First-principles data

According to r2SCAN ΔSCF on r2SCAN+rVV10 geometries, an F atom (in F3S; bonded to S; F-S 1.60 Å) of reacted SF4 (split into F3S (on O) and F (on Al)) on bare, unpassivated (0001) surface of the α polymorph of Al₂O₃ (0.73 nm⁻² coverage) (remark: its lab check passed, but had no case like this; other products may be lower) has a F 1s BE (vs. E_vac of the adsorbate-free surface, one-point calibration to experiment) of 692.05 eV.

At the ωB97M-V/SMD//B3LYP-D4 with no outer waters level, [Fe(C₆H₄O₂)₂]²⁻ in aqueous solution (square planar, quintet, ligand bound by 4 phenolic O; ligand, in any protonation state: catecholate) shows a Wiberg bond index between Fe and the ligand's phenolic O of 0.27.

According to r2SCAN on r2SCAN+rVV10 geometries, a surface N atom (bonded to 2 H and 2 Si; donating 2 H bonds to N; 1.4 Å below the adsorbate-free surface's top heavy atom) beside the adsorbed product of the step N-WCl4* + N2H4 → N-WCl3(NHNH2)* + HCl (earlier: WCl5 binds at N-H and loses Cl as HCl) on (0001) face of beta-Si₃N₄ bearing 6.0 NH₂ and 6.0 NH species per square nanometre (0.67 nm⁻² coverage) (remark: the product may have lower forms) has an initial-state Bader charge of N (no core hole) of -1.85 e and a Bader charge of N with the core hole (hole charge included) of -1.55 e.

At the r2SCAN + transition-state theory level, H interstitial in an amorphous In-Ga mixed oxide (In:Ga = 2:1 by moles of metal) (model 1 (180 atoms/cell)) (remark: a learned potential made the glass; the activation energy is too high, to judge by measurements) shows a log10 of the diffusion pre-exponential factor D0 in cm²/s, charge state +1, 100 to 400 °C of -1.6.

At the r2SCAN level, Mg migration by the vacancy mechanism in Ag [Fm-3m] (path: the lowest for long-range travel, on Ag's site, paired with a vacancy of Ag) (remark: the same calculation in PBEsol missed its lab check) shows a lowest principal value of the migration dipole tensor, P_saddle − ⟨P_ground⟩ with the ground state averaged over its orientations (positive when it dilates the lattice) of 0.0 eV, an intermediate principal value of the saddle-point elastic dipole tensor relative to the orientation-averaged ground state (positive = expansive) of 0.7 eV and a maximum eigenvalue of the elastic dipole difference P_saddle − ⟨Pgs⟩, with ⟨ ⟩ the average over orientations (positive = expansive) of 5.6 eV.

According to r2SCAN+rVV10//rev-vdW-DF2, the reaction of MoF₅(g) with 5 Al(CH₃)₃(g) to give Mo(s), 5 Al(CH₃)₂F(g) and 5/2 C₂H₆(g) (remark: this method missed its lab check, putting depositions too far uphill) has an electronic energy of reaction of -8.00 eV, a free energy change of the reaction at 200 °C, 1 bar of each gas of -8.28 eV, a free energy change of the reaction at 300 °C, 1 bar of each gas of -8.39 eV and a free energy change of the reaction at 400 °C, 1 bar of each gas of -8.48 eV.

At the transition-state theory with Eckart tunneling on PBE0-D3(BJ)//ωB97X-D3(BJ) level, the gas-phase ligand exchange PtH2(MeCp)(CH3) + AlH3 → PtH3(MeCp) + AlH2(CH3) (remark: not checked against measurements; part of the path wasn't followed, so the barrier may be higher) shows a log₁₀[k∞(100 °C)/(cm³ molec⁻¹ s⁻¹)] of -16.1, a log₁₀[k∞(200 °C)/(cm³ molec⁻¹ s⁻¹)] of -15.6, a log₁₀[k∞(300 °C)/(cm³ molec⁻¹ s⁻¹)] of -15.2 and a log₁₀[k∞(400 °C)/(cm³ molec⁻¹ s⁻¹)] of -14.9.

According to r2SCAN, tantalum interstitial in hydrogenated silicon nitride glass (SiN:H), 20 at.% hydrogen (charge +2 e, most stable site in each amorphous cell, cell-averaged) (remark: this method missed its lab check; the glass is a bond-switching model) has a minimum interatomic distance to Ta of 1.89 Å.

According to r2SCAN, polar o-ZrO₂ with 6.25% of the cations replaced by Ba and 3.12% of the O sites left vacant as compensation ((001) layer under equibiaxial strain of -2%, one Zr₃₀Ba₂O₆₂ special quasi-random cell, domain-wall-free switching through Pbcm with oxygen displaced across the cation layers) (remark: not checked against measurements) has a polarization switching barrier of 108.7 meV per formula unit, an energy of the switched state relative to the initial state, with the dopant sites unchanged of 0.1 meV per formula unit and a Psp (half the switching charge along c) of 58.3 μC/cm².

At the r2SCAN+rVV10 on rev-vdW-DF2 geometries level, an ordered monolayer of the phosphonic acid C10H6F17O3P (R-PO(OH)2 → RPO3* + H2, R = 1H,1H,2H,2H-perfluorodecyl) on bare Co(0001) (2.72 molecules per nm², 1 per cell) (remark: not checked against measurements; uncertain by about 0.2 μB) shows a coating-induced spin moment change of the ferromagnetic slab of 0.9 μB per molecule.

According to ωB97M-V//ωB97X-D3(BJ), gaseous NbCl4(OSiMe3) (name: tetrachloro(trimethylsiloxo)niobium) has an energy change of the cation on relaxation from the neutral geometry of -1.10 eV and an energy change on structural relaxation of the anion after vertical electron attachment of -0.41 eV.

At the r2SCAN level, Si-doped m-Hf₀.₂₅Zr₀.₇₅O₂ (P21/c), 3.12 cat% Si (fully relaxed, single Zr₂₄Hf₇SiO₆₄ SQS) shows a ⟨ε^S⟩, static relative permittivity of 19.0, an ε_min^S (static, smallest principal value) of 16.0, a middle eigenvalue of the static dielectric tensor at fixed strain of 19.6 and a largest principal static dielectric constant at fixed strain of 21.5.